First-principles data

Formula & Space group & Case & Theory & Density of states within about 0.4 eV of the Fermi level [states/eV per atom] \\
\hline
AlNi12Si3 & P4/mmm & point defect Pt_Ni (site 3 of 5), 8.33% Pt & LDA & 0.774 \\